Simulation summary

HSE06-D3//r2SCAN+rVV10 run on clean beta-phase Ga₂O₃(010) substrate after HfCl₄ adsorption, non-dissociative adsorption, θ = 0.73 nm⁻² (remark: not checked against measurements; the surface is metastable, as it has a lower form; at best metastable, as a reacted form is lower in r2SCAN+rVV10; a bond of the surface opens) finished: adsorption energy (negative if bound) = -4.04 eV
B2GP-PLYP-D3(BJ)//ωB97X-D3(BJ) run on gas-phase dissociation TeMe(NHMe) → Te(NHMe) + CH3 (remark: not checked against measurements) finished: bond dissociation energy at 0 K = 2.05 eV
rev-vdW-DF2 run on the reaction Mo((CH3)3CN)(N(CH3)2)2* → Mo(N(CH3)2)2* + (CH3)3CN* on Mo(110) (remark: this method puts whole depositions too far uphill) finished: reaction energy (each species adsorbed separately) = -1.06 eV
CCSD(T)//ωB97X-D3(BJ) run on gas-phase DEA reaction TiF₂(NH₃) + e⁻ → TiF(NH₃) + F⁻ (remark: not checked against measurements; a ground state's spin is unsure) finished: thermochemical threshold energy at 0 K = 3.54 eV
rev-vdW-DF2 run on 1,3-cyclohexadiene molecule adsorbed on the (111) surface of rhodium, chd: 1,3-cyclohexadiene finished: shortest bond from adsorbate C to surface Rh = 2.12 Å, longest C-C bond length within the adsorbate = 1.53 Å
LAK on r2SCAN geometries run on InGaZnO₄ (amorphous, low density, 5.24 g/cm³), O atom (bonded to 3 In and 1 Ga; 3.57 Å from the defect) at interstitial H (charge -1; as a hydroxyl; nearest metals Ga at 2.5 Å, In at 2.6 Å, In at 2.8 Å, In at 2.8 Å and In at 3.1 Å) (remark: such values missed their lab check; a learned potential made the glass; metals trap two of the electrons, and in HSE06 such forms are almost never as stable as charge +1) finished: quadrupole coupling C_Q of ¹⁷O = 2.32 MHz
rev-vdW-DF2 run on dissociation of adsorbed cyclo[C(CH₂)CCHCHCH] into cyclo[C(CH)CCHCHCH]* and H* on Pt(111) (remark: this method missed its lab check) finished: activation barrier from the adsorbed reactant = 0.97 eV
ωB97M-V//ωB97X-D3(BJ) run on gas-phase dissociative ionization e⁻ + ZnCl(OMe) → ZnCl + OCH3⁺ (rearranged) + 2 e⁻ (remark: not checked against measurements) finished: thermochemical threshold energy at 0 K = 10.60 eV
r2SCAN-D4//ωB97X-D3(BJ) run on gas-phase DEA reaction CH₂FCF₃ + e⁻ → CF₃CHF + H⁻, parent molecule: 1,1,1,2-tetrafluoroethane (remark: not checked against measurements) finished: thermochemical threshold energy at 0 K = 3.39 eV
ωB97M-V//ωB97X-D3(BJ) run on gas-phase reaction TiHF₃⁻ → TiHF₂ + F⁻ (remark: not checked against measurements) finished: dissociation energy at 0 K = 4.17 eV
r2SCAN meta-GGA run on a-GaZnO (Ga:Zn = 1:1), Zn atom (neighbours O at 1.88, 1.97 and 2.03 Å; nearest metal Ga at 2.74 Å; 1.54 Å from the defect) at an O vacancy (charge +1; the missing O was bonded to 2 Ga and 1 Zn; nearest metals Zn at 1.5 Å, Ga at 1.8 Å, Ga at 3.0 Å, Ga at 3.1 Å and Ga at 3.3 Å) (remark: not checked against measurements; a learned potential made the glass; the isotropic part lacks core polarization; this form is never the stable one in HSE06) finished: isotropic ⁶⁷Zn hyperfine coupling = 166 MHz, principal ⁶⁷Zn hyperfine value (smallest in size) = 157 MHz, principal ⁶⁷Zn hyperfine value (middle in size) = 160 MHz, principal ⁶⁷Zn hyperfine value (largest in size) = 182 MHz
ωB97M-V//ωB97X-D3(BJ) run on EI fragmentation pathway MoI + e⁻ → Mo⁺ + I + 2e⁻ (gas phase) (remark: not checked against measurements; includes a large, rough spin-orbit shift) finished: thermochemical threshold energy at 0 K = 9.49 eV
ωB97M-V//ωB97X-D3(BJ) run on gas-phase dissociation Ru(CO)4(NMe3) → Ru(CO)3(NMe3) + CO (remark: not checked against measurements) finished: bond dissociation energy at 0 K = 1.14 eV
r2SCAN+rVV10 + harmonic transition-state theory on rescaled r2SCAN geometries and vibrations run on TiAl (titanium aluminide) (space group P4/mmm), interstitial sulfur diffusion, along [001], the fastest diffusion direction (remark: not checked against measurements; run without spin, though r2SCAN would give the crystal moments; most of the impurity would be trapped at vacancies, so a measured diffusivity would be lower) finished: log10 of the diffusivity in m²/s (100 °C) = -32.2, log10 of the diffusivity in m²/s (400 °C) = -20.2, log10 of the diffusivity in m²/s (800 °C) = -14.7, activation energy of diffusion (Arrhenius slope at 400 °C) = 2.00 eV, log10 of the diffusion prefactor D0 in m²/s (400 °C) = -5.3
r2SCAN ΔSCF on r2SCAN+rVV10 geometries run on bare Cu(111) slab, I atom (bonded to 3 Cu of the surface) of adsorbed atomic I, coverage 1.14 × 10¹⁴ cm⁻² (remark: not checked against measurements) finished: core-level I 3d5/2 binding-energy shift (relative to I bonded to H in gaseous HI, after adding the adsorbate-free surface's work function) = -3.31 eV, initial-state part of the I 3d5/2 shift (relative to I bonded to H in gaseous HI, after adding the adsorbate-free surface's work function) = 0.48 eV, final-state (screening) part of the I 3d5/2 shift (relative to I bonded to H in gaseous HI, after adding the adsorbate-free surface's work function) = -3.79 eV
GGA-PBEsol run on C11b molybdenum disilicide, platinum substitutional on molybdenum (remark: not checked against measurements) finished: change in formation energy at a hydrostatic volume change of -1.5% = 50 meV, change in formation energy at a hydrostatic volume change of +1.5% = -51 meV, change in formation energy at -2% biaxial strain in the (001) plane = 164 meV, change in formation energy at +2% biaxial strain in the (001) plane = -232 meV, change in formation energy at -1% strain under uniaxial stress along [100] = 25 meV, change in formation energy at +1% strain under uniaxial stress along [100] = -49 meV